DFT results

Q: What does transition-state theory on rev-vdW-DF2//r²SCAN+rVV10 give for WF6 adsorbed on a full inhibitor layer of acetic acid (bound by AcOH + NH2* → C2H3O2* + NH3; 4.3 per nm²), less one molecule per cell, on NH<sub>2</sub>/NH-terminated amorphous Si<sub>3</sub>N<sub>4</sub> (4.3 NH<sub>2</sub>/nm², 4.3 NH/nm²) (1.16 nm² supercell, gas pressure 10 Pa) (remark: not checked against measurements; one patch of a glass that a learned potential made; the slab has a lower form; with estimated vibrations)?
A: The log10 of the equilibrium fractional coverage by the intact molecule, ignoring reactions (400 °C) is -9.9.

Q: What does hybrid DFT (HSE06) give for an interstitial H defect in the near-interface region of model 2 of the SiO<sub>2</sub>/Si(001) stack (on the a-SiO<sub>2</sub> side, 5.3 Å from interface 1, bonds: 1 O at charge +1, 1 Si at charge -1) (remark: one site in one model; a metastable level; its depth differs with its charge; this method missed its lab check)?
A: The transition level above valence band of Si (0/-1) is 0.39 eV, the transition level below conduction band of Si (0/-1) is 0.74 eV, the transition level above valence band of amorphous SiO2 (0/-1) is 4.16 eV and the transition level below conduction band of amorphous SiO2 (0/-1) is 3.32 eV.

Task: estimate the PBE0-D3(BJ)//ωB97X-D3(BJ) result for gaseous Ge(OH)(Me-amd) (name: (N,N'-dimethylacetamidinato)(hydroxo)germanium) (remark: not checked against measurements).
Answer: vertical ionization energy 7.97 eV, adiabatic ionization energy 7.41 eV, adiabatic electron affinity (the anion is rearranged) 0.07 eV and anion vertical detachment energy (the anion is rearranged) 1.04 eV

Task: estimate the rev-vdW-DF2 with HSE06 band edges result for boron in an interstitial position (B<sub>i</sub>) in molybdenite (MoS<sub>2</sub>) (P6<sub>3</sub>/mmc, no. 194) (chemical potentials referenced to the elemental phases) (remark: a lower state may be missing; not checked against measurements).
Answer: formation energy with Fermi level in mid gap 3.14 eV and most stable charge with Fermi level in mid gap -1 e

Q: What does PBEsol + Boltzmann transport with a constant mean free path give for Ga<sub>4</sub>NiY (Cmcm, no. 63) (r²SCAN meta-GGA geometry, axes labelled b, c, a from longest to shortest) (remark: not checked against measurements)?
A: The transverse orbital magnetoresistance Δρ/ρ (averaged over three axes, with field times mean free path at 100 T nm) is 2.7 %, the transverse orbital magnetoresistance Δρ/ρ (averaged over three axes, with field times mean free path at 1000 T nm) is 54 %, the longitudinal orbital magnetoresistance Δρ/ρ (averaged over three axes, with field times mean free path at 100 T nm) is 1.4 % and the longitudinal orbital magnetoresistance Δρ/ρ (averaged over three axes, with field times mean free path at 1000 T nm) is 21 %.

Task: estimate the PBEsol + Landauer transport result for the HCP Ru (0001)/rock-salt TiC (001) (4 atomic planes)/HCP Ru (0001) stack (stacking sequence from the bottom, 15:10:15 surface-cell match, coherency strain at most 1.8%, relative azimuthal rotation of close-packed rows between neighbours 4° then 4°) (remark: the same calculation in r2SCAN missed its lab check on sharp joins of pure metals; an idealized interface).
Answer: specific resistance 2.60 fΩ m², mean electron reflection probability 81.4 % and Landauer conductance per area 0.3134 ×10¹⁵ S/m²

Q: What does DFT (r2SCAN) give for a nitrogen-on-oxygen antisite adjacent to a vacant oxygen site (NO–VO) in sinoite (N<sub>2</sub>OSi<sub>2</sub>) (charge -1, Cs symmetry, atom: the defect's N, with 2 Si as neighbours) (remark: the structure may be metastable in r2SCAN)?
A: The bond angle Si-N-Si is 138 degrees.

Q: What does LAK + Landauer transport give for C_i at the Σ17 (1 -5 5)/(-7 -1 1) asymmetric GB of bcc Mo, 61.9° misorientation (rank 7 among 64 sites, lowest MLIP energy first, solute density 0.71 nm⁻²) (remark: the same calculation in r2SCAN missed its lab check on pure metals' clean boundaries)?
A: The specific resistance added to the clean boundary's is -0.037 fΩ m², the specific resistance is 0.988 fΩ m², the mean electron reflection probability (incident from the (1 -5 5) grain) is 52.1 %, the mean electron reflection probability (incident from the (-7 -1 1) grain) is 54.9 % and the Landauer conductance per area is 0.5415 ×10¹⁵ S/m².

Task: estimate the rev-vdW-DF2//r²SCAN+rVV10 result for the reaction [C2H3O2]* + HfCpCl3 → Cl* + [C2H3O2]Hf(C5H5)Cl2 (HfCpCl3 = trichloro(cyclopentadienyl)hafnium) at a full inhibitor layer of acetic acid (bound by AcOH + OH* → C2H3O2* + H2O; 3.4 per nm²) on amorphous SiO<sub>2</sub> with 4.1×10¹⁴ OH/cm² (1.45 nm² of surface per supercell) (remark: not checked against measurements; one patch of a glass that a learned potential made; the slab has a lower form).
Answer: reaction energy (from the separated reactants to the adsorbed products) -0.66 eV and reaction energy (from the separated reactants to the separated products) 0.26 eV

Task: estimate the rev-vdW-DF2 result for the reaction H2O* + I* → HI* + OH* on Si-terminated Mo3Si(110) (remark: this method missed its lab check).
Answer: activation barrier from the separately adsorbed reactants 0.80 eV

Task: estimate the rev-vdW-DF2 result for a vacancy of N in free-standing monolayer h-BN.
Answer: most stable charge with Fermi level in mid gap 0.00 e

Task: estimate the rev-vdW-DF2//r²SCAN+rVV10 result for the removal of one surface atom as Cu(g) on clean Cu(100) surface after uptake of 1.0 Br atoms/nm² (periodic surface cell, 1.01 nm² in area) (remark: not checked against measurements; an upper bound).
Answer: removal energy (at the easiest site found, with any ligands taken from the surface) 3.96 eV